Simulation summary

formula; case; functional; average Bader charge of Zr [e]; average Bader charge of O [e]
polar Pca2₁ orthorhombic ZrO₂; (011) growth plane, +3% biaxial strain; r2SCAN+rVV10; 2.69; -1.35